{"formula": "dissociation of adsorbed CH3NC into adsorbed CH2NC and H on Ru(0001)", "xc": "harmonic transition-state theory on r²SCAN+rVV10//rev-vdW-DF2", "remark": "the same calculation in rev-vdW-DF2 missed its lab check on barriers", "log10 of the forward rate constant in s⁻¹ (200 °C)": 6.1, "log10 of the forward rate constant in s⁻¹ (300 °C)": 7.2, "log10 of the forward rate constant in s⁻¹ (400 °C)": 8.0, "log10 of the backward rate constant in s⁻¹ (300 °C, per site at unit coverages)": 6.5}
{"formula": "gaseous CrOBr⁺", "case": "cation of: bromooxochromium", "xc": "ωB97M-V//ωB97X-D3(BJ)", "remark": "a ground state's spin is unsure", "ground-state spin multiplicity": 3}
{"formula": "melt-quenched amorphous InGaZnO4 (quench rate 3 K/ps)", "case": "O atom (bonded to 3 In and 1 Zn; 3.99 Å from the defect) at an O vacancy holding one H (charge -1; as H on metal; the missing O was bonded to 2 Ga and 1 Zn; nearest metals Zn at 1.4 Å, Ga at 1.4 Å, Ga at 2.0 Å, Zn at 3.4 Å and Zn at 3.7 Å)", "xc": "r²SCAN", "remark": "such values missed their lab check; a learned potential made the glass; it may ionize in a larger cell; metals trap two of the electrons, and in HSE06 such forms are almost never as stable as charge +1", "quadrupole coupling C_Q of ¹⁷O [MHz]": 1.89, "field-gradient asymmetry η": 0.52}
{"formula": "aq. reaction producing GeH3(OH) + GeCl2(OH)2 from H2O + GeCl2(OH)(OGeH3)", "case": "undissociated molecules at 1 mol/L in pure water, no explicit solvent", "xc": "LC-ωPBE-D3(BJ)/SMD//B3LYP-D4", "remark": "checked against only a few measurements", "Gibbs energy of reaction at 25 °C [kJ/mol]": 1.0}
{"formula": "PCl3(ads) on Si0.5Ge0.5(100)-(2×1)-H, with two H per dimer, one on each atom", "case": "coverage 0.82 per nm², intact", "xc": "rev-vdW-DF2//r²SCAN+rVV10", "remark": "not checked against measurements; one random arrangement of the alloy", "adsorption energy (negative if bound) [eV]": -0.32}
{"formula": "oxygen vacancy in amorphous In–Ga–Zn–O (In:Ga:Zn = 4:2:3)", "case": "168-atom sample no. 3, Fermi level at the conduction band minimum, against ½O2", "xc": "DD-PBE0", "remark": "a learned potential made the glass; not checked against measurements", "formation energy at the most stable site (charge 0) [eV]": 2.37}
{"formula": "dimerized Ge(100) slab (2×1 reconstruction, one terminal H per dimer atom)", "case": "band of the bend of GeH bonded to three Ge (2 modes per cell) at the reacting site before the step Ge-H* + SiMe3(NMe2) → Ge-NMe2* + SiHMe3, 1.3 nm² cell", "xc": "GGA-PBEsol", "remark": "not checked against measurements; rough, from few k-points", "infrared intensity (per cell, summed over both in-plane directions) [km/mol]": 1100}
{"formula": "H out-diffusion at the Rh(110) surface", "case": "1.6 H atoms/nm², from its most stable site 2.15 to 4.3 Å deep to that up to 2.15 Å deep", "xc": "r²SCAN+rVV10 on rescaled rev-vdW-DF2 geometries", "overall barrier (without zero-point energy) [eV]": 0.36}
{"formula": "peroxide defect (q = +2) formed by hole self-trapping in amorphous In-Ga oxide with In:Ga = 1:2", "case": "on atoms within a few Å of an O site at the top of the valence band, originally bonded to Ga at 1.85 Å, Ga at 1.89 Å, Ga at 1.92 Å, Fermi level at the conduction band minimum, against the perfect film", "xc": "HISS", "remark": "a learned potential made the glass; not checked against measurements, and a related check on crystals missed; one site in one model", "formation energy (charge +2) [eV]": 4.42}
{"formula": "amorphous In-Zn oxide (In:Zn = 1:1)", "case": "O atom (bonded to 1 In and 3 Zn at 1.90 to 2.18 Å), defect-free, quenched sample 2", "xc": "HSE06 on r²SCAN geometries", "remark": "such values missed their lab check; a learned potential made the glass", "quadrupole coupling C_Q of ¹⁷O [MHz]": 1.37}
{"formula": "aq. reaction producing H2O + SiH(GeH3)(SiH3)(OGeH3) from H2O2 + SiH(GeH3)2(SiH3)", "case": "undissociated molecules at 1 mol/L in pure water, no explicit solvent", "xc": "ωB97M-V/C-PCM//B3LYP-D4", "remark": "checked against only a few measurements", "Gibbs energy of reaction at 25 °C [kJ/mol]": -403.2}
{"formula": "interstitially incorporated O2 molecule in amorphous gallium-zinc oxide (Ga:Zn molar ratio of 1:5)", "case": "at a site beside a void where it rests at charge 0 as a triplet O2 molecule, with O bonded to Zn at 2.29 Å, and O bonded to Zn at 2.44 Å", "xc": "HSE06 (relaxed in HSE06)", "remark": "a learned potential made the glass; not checked against measurements, and a related check on crystals missed; one site in one model; includes a lasting rearrangement of the glass", "transition level below conduction band (-1/-2) [eV]": 0.69}
{"formula": "surface-bound Si(CH3)2(CHCH2) on aluminum-terminated θ-CuAl2(001)", "xc": "optB88-vdW//rev-vdW-DF2", "remark": "the same calculation in rev-vdW-DF2 missed its lab check", "formation energy (against CH4(g), SiH4(g) and H2(g)) [eV]": 1.48}
{"formula": "TiO2 (amorphous)", "case": "reaction Ti-O + H2 → Ti-H + H-O of one molecule with one Ti-O bond, at one 1.92 Å bond picked as typical, with the attacked Ti bonded to 6 O, and the leaving O to 3 Ti at angles of 102° and 160° to the bond", "xc": "PBE0-D3(BJ) on r²SCAN+rVV10 geometries", "remark": "the same calculation in r2SCAN+rVV10 missed its lab check on reaction energies; a learned potential made the glass; other bonds change too; the search is unsure in glasses with a metal; reducing the cations instead may be far more favourable; the attacked bond doesn't fully break", "reaction energy (from the free gas and the empty glass, negative if favourable) [eV]": 1.52}
{"formula": "the gas-phase reaction RuCp(allyl)(CO) + H2 → Ru(allyl)H(CO) + CpH", "xc": "ωB97M(2)//PBE0-D3(BJ)", "remark": "not checked against measurements; the saddle lies below the separated products; oxidative addition wasn't searched", "activation enthalpy at 298 K (one step, from separated reactants) [kJ/mol]": 213.2}
{"formula": "two-atom system of uncharged C and Mg in free space", "case": "lowest electronic state found, classical scattering by the repulsive part of the potential, Mg striking C at rest, by laboratory energy", "xc": "scalar-relativistic r²SCAN", "remark": "not checked against measurements", "nuclear stopping cross section (at 302 eV) [eV Å²]": 226, "nuclear stopping cross section (at 907 eV) [eV Å²]": 333, "nuclear stopping cross section (at 3024 eV) [eV Å²]": 453, "nuclear stopping cross section (at 9071 eV) [eV Å²]": 465}
{"formula": "an N dangling bond (backed by three Ga) with added H near the interface of SiO2 on the polar faces of Al0.25Ga0.75N", "case": "1.1 Å into the Al0.25Ga0.75N from interface 2, the N face, (000-1), of Al0.25Ga0.75N against SiO2", "xc": "HSE", "remark": "one site in one model; one charge is only metastable; a lower structure may be missing; this method missed its lab check", "transition level above valence band of Al0.25Ga0.75N (+2/+1) [eV]": -0.29}
{"formula": "stack of α-In2Se3-type Ga2Se3 (fourfold side down), α-In2Se3-type Ga2Se3 (fourfold side down) and α-In2Se3-type Ga2Se3 (fourfold side up) (bottom to top) in AbBcA BcCaB CbAaC stacking", "case": "sites lettered from the bottom, anions in capitals", "xc": "LDA", "remark": "not checked against measurements; rough, as the gap is nearly or fully closed", "mean electrostatic potential at layer 2's atoms minus layer 1's (from the bottom) [mV]": -957.4, "mean electrostatic potential at layer 3's atoms minus layer 2's (from the bottom) [mV]": 93.1}
{"formula": "single Al atom on suspended pristine single-layer 1H-MoS2, 2% biaxial tension applied", "case": "at the transition state for passing through", "xc": "r²SCAN+rVV10", "deformation energy of the sheet [eV]": 6.00}
{"formula": "NiAl", "sg": "Pm-3m", "case": "in uniaxial strain normal to (100), lateral lattice held", "xc": "r²SCAN", "remark": "run without spin, though a magnetic state lies lower at the highest stress; past the first instability in r2SCAN", "in-plane normal stress (along [010], at the highest stress, positive in tension) [GPa]": 22.1, "in-plane normal stress (perpendicular to [010] in the plane, at the highest stress, positive in tension) [GPa]": 22.1, "shortest Ni-Ni distance (among the unstrained crystal's neighbours, at the highest stress) [Å]": 2.86, "longest Ni-Ni distance (among the unstrained crystal's neighbours, at the highest stress) [Å]": 4.49, "shortest Al-Al distance (among the unstrained crystal's neighbours, at the highest stress) [Å]": 2.86, "longest Al-Al distance (among the unstrained crystal's neighbours, at the highest stress) [Å]": 4.49}
{"formula": "gas-phase dissociative electron attachment e⁻ + SiMe2(NH2)2 → SiMe(NH2)2⁻ + CH3", "xc": "PBE0-D3(BJ)//ωB97X-D3(BJ)", "remark": "not checked against measurements", "thermochemical threshold energy at 0 K [eV]": 3.18}
{"formula": "reaction HBr* + O* → OH* + Br* on Mo(321)", "xc": "optB88-vdW//rev-vdW-DF2", "remark": "not checked against measurements", "reaction energy (each species adsorbed separately) [eV]": -1.99}
{"formula": "amorphous Al2O3 with 7.2 OH per nm²", "case": "reaction MoCl5 → MoCl4* + Cl* at a full inhibitor layer of pivalic acid (bound by tBuCOOH + OH* → C5H9O2* + H2O; 3.6 per nm²), 1.11 nm² cell", "xc": "r²SCAN+rVV10", "remark": "not checked against measurements; from a constrained structure, not a true saddle; one patch of a glass that a learned potential made; the slab has a lower form", "transition-state energy (relative to the separated reactants) [eV]": 3.07, "activation barrier (from the adsorbed state) [eV]": 3.50, "shift of the transition-state energy by the inhibitor (inhibited less uninhibited surface, each at its best site) [eV]": 4.83}
{"formula": "alpha-Ga2O3", "case": "lithium at an interstitial site", "xc": "HSE06 + a hydrogenic model with r²SCAN's band mass", "remark": "a lower state may be missing; the host's gap may be too narrow; this method missed its lab check", "transition level above valence band (+1/0) [eV]": 4.62, "transition level below conduction band (+1/0) [eV]": 0.02}